perovskite SrIrO<sub>3</sub>(010) surface [Pnma, orthorhombic], sites: 1 by RPA, on RPBE's structures => H adsorption energy (RPA) -0.90 eV
half-Heusler MgPdSb(110) surface by RPA, on RPBE's structures => H adsorption energy (RPA) 0.01 eV, adsorption energy of CO in the random phase approximation -0.58 eV, RPA relative adsorption energy E<sub>ad</sub>(H) − E<sub>ad</sub>(CO) 0.59 eV
Tb<sub>4</sub>Pt<sub>3</sub>Zn(001) surface [Pmm2, orthorhombic] by RPA, on RPBE's structures => H adsorption energy (RPA) -0.58 eV, adsorption energy of CO in the random phase approximation -1.17 eV, RPA relative adsorption energy E<sub>ad</sub>(H) − E<sub>ad</sub>(CO) 0.59 eV
Sm<sub>3</sub>Ru<sub>2</sub>Ge<sub>4</sub>(001) surface [C2/m, monoclinic] by RPA, on RPBE's structures => H adsorption energy (RPA) -0.64 eV
MnFeB<sub>2</sub>(111) surface [Amm2, orthorhombic], sites: 1 by RPA, on RPBE's structures => H adsorption energy (RPA) -0.21 eV
L12 Pt3Ga [Pm-3m], (111) surface by RPA, on RPBE's structures => H adsorption energy (RPA) -0.63 eV, adsorption energy of CO in the random phase approximation -1.42 eV, RPA relative adsorption energy E<sub>ad</sub>(H) − E<sub>ad</sub>(CO) 0.79 eV
Ba<sub>2</sub>PdAl(0001) surface [R3m, rhombohedral] by RPA, on RPBE's structures => H adsorption energy (RPA) -0.45 eV
HfNbC<sub>2</sub>(10-14) surface [R-3m, rhombohedral], sites: 1 by RPA, on RPBE's structures => H adsorption energy (RPA) 0.04 eV